Computed values

Within DFT-HSE06, interstitial H in monoclinic ZrO2 (P21/c) is found to have a distance from the H atom to its nearest neighbour, O (charge +1) of 0.98 Å and a distance from the H atom to its nearest neighbour, Zr (charge -1) of 1.98 Å.
Within DD-RSH-CAM, hydrogen at an interstitial site in hexagonal lanthanum sesquioxide (remark: this charge state isn't settled) is found to have a distance from the H atom to its nearest neighbour, O (charge +1) of 0.96 Å and a distance from the H atom to its nearest neighbour, O (charge -1) of 2.55 Å.
Within DFT-HSE06, hydrogen at an interstitial site in IGZO (R3m, no. 160) is found to have a distance from the H atom to its nearest neighbour, O (charge +1) of 0.96 Å.
Within DFT-r2SCAN, hydrogen at an interstitial site in Aurivillius-phase strontium bismuth tantalum oxide (Cmc2<sub>1</sub>, no. 36) is found to have a distance from the H atom to its nearest neighbour, O (charge +1) of 0.97 Å and a distance from the H atom to its nearest neighbour, Ta (charge -1) of 1.86 Å.
Interstitial H in ferroelectric LiTaO3 (R3c) was studied in DD-RSH-CAM, where its distance from the H atom to its nearest neighbour, O (charge +1) equals 0.97 Å and its distance from the H atom to its nearest neighbour, Ta (charge -1) equals 1.71 Å.
Interstitial H in HfZrO4 (P-1) (an ordered alloy) was studied in DFT-HSE06, where its distance from the H atom to its nearest neighbour, O (charge +1) equals 0.98 Å and its distance from the H atom to its nearest neighbour, Hf (charge -1) equals 2.01 Å.
Hydrogen at an interstitial site in anatase titanium(IV) oxide was studied in DD-RSH-CAM, where its distance from the H atom to its nearest neighbour, O (charge +1) equals 0.96 Å and its distance from the H atom to its nearest neighbour, O (charge 0) equals 0.96 Å.
Interstitial H in HfO2 (P42/nmc) was studied in DD-RSH-CAM (remark: this charge state isn't settled), where its distance from the H atom to its nearest neighbour, O (charge +1) equals 0.99 Å and its distance from the H atom to its nearest neighbour, Hf (charge -1) equals 2.24 Å.
Interstitial H in ferroelectric LiNbO3 (R3c) was studied in DD-RSH-CAM, where its distance from the H atom to its nearest neighbour, O (charge +1) equals 0.97 Å, its distance from the H atom to its nearest neighbour, O (charge 0) equals 0.96 Å and its distance from the H atom to its nearest neighbour, Nb (charge -1) equals 1.68 Å.
Within DFT-HSE06, interstitial H in bixbyite In2O3 (Ia-3) is found to have a distance from the H atom to its nearest neighbour, O (charge +1) of 0.99 Å.
Within DD-RSH-CAM, interstitial H in ZrSiO4 (I41/amd) is found to have a distance from the H atom to its nearest neighbour, O (charge +1) of 0.97 Å and a distance from the H atom to its nearest neighbour, Si (charge -1) of 1.62 Å.
Hydrogen at an interstitial site in cubic strontium titanium trioxide (Pm-3m, no. 221) was studied in DFT-r2SCAN, where its distance from the H atom to its nearest neighbour, O (charge +1) equals 0.97 Å.
Within DFT-r2SCAN, hydrogen at an interstitial site in rhombohedral barium metatitanate is found to have a distance from the H atom to its nearest neighbour, O (charge +1) of 0.97 Å.
Within DD-RSH-CAM, hydrogen at an interstitial site in cubic yttrium sesquioxide (Ia-3, no. 206) is found to have a distance from the H atom to its nearest neighbour, O (charge +1) of 0.97 Å and a distance from the H atom to its nearest neighbour, Y (charge -1) of 2.30 Å.
Within DD-RSH-CAM, hydrogen at an interstitial site in macedonite (lead(II) titanate) is found to have a distance from the H atom to its nearest neighbour, O (charge +1) of 0.95 Å, a distance from the H atom to its nearest neighbour, O (charge 0) of 0.96 Å and a distance from the H atom to its nearest neighbour, Ti (charge -1) of 1.65 Å.
Hydrogen at an interstitial site in wurtzite zinc monoxide (P6<sub>3</sub>mc, no. 186) was studied in DD-RSH-CAM, where its distance from the H atom to its nearest neighbour, O (charge +1) equals 0.95 Å.